H-passivated Si(110) (initially one H per top-layer Si) with HF added at a coverage of 4.8 nm⁻², recoil ejection of F from the surface, outward normal impulse on an outermost fluorine atom bound to 1 surface silicon atom, 1.25 nm² simulation cell at 0 K by r2SCAN molecular dynamics (remark: this method missed its lab check on differences between elements' cohesive energies) => recoil ejection threshold 8.13 eV, ratio of threshold recoil energy to frozen-atom removal energy 1.21
initially bare diamond(100), with symmetric dimers (2×1), then modified (added F: 15.8 per nm²), recoil ejection of F from the surface, outward normal impulse on an outermost fluorine atom bound to 1 surface carbon atom, 1.01 nm² simulation cell at 0 K by r2SCAN molecular dynamics (remark: this method missed its lab check on differences between elements' cohesive energies) => recoil ejection threshold 5.34 eV, ratio of threshold recoil energy to frozen-atom removal energy 1.13
fluorinated anatase TiO2(101), with 5.2 terminal F and 5.2 bridging F per nm², recoil ejection of O from the surface, O recoil perpendicular to and away from the surface, site 1.99 Å below the outermost atom, 3 O–Ti surface bonds, cell area 1.16 nm², 0 K by r2SCAN molecular dynamics (remark: not checked against measurements) => recoil ejection threshold 11.3 eV, ratio of threshold recoil energy to frozen-atom removal energy 1.32
β-Si₃N₄(0001) surface with 6.0 NH₂/nm² and 6.0 NH/nm², recoil ejection of N from the surface, N recoil perpendicular to and away from the surface, site 2.10 Å below the outermost atom, 3 N–Si surface bonds, cell area 1.50 nm², 0 K by r2SCAN molecular dynamics (remark: not checked against measurements) => minimum recoil energy for the N to leave as NH 12.8 eV
pristine Mo(110) after an uptake of 1.2 S atoms nm⁻², recoil ejection of MoS from the surface, kick along the outward normal to the group MoS as a whole with ligands that it shared with its neighbours, which has 10 Mo-Mo and 3 S-Mo bonds to the surface and whose Mo lies 1.66 Å below the highest atom, 0.84 nm² cell at 0 K by r2SCAN molecular dynamics (remark: this method missed its lab check on differences between elements' cohesive energies; the threshold for a recoil of one of its atoms alone could be quite different) => threshold recoil energy (at which the Mo leaves as Mo) 10.6 eV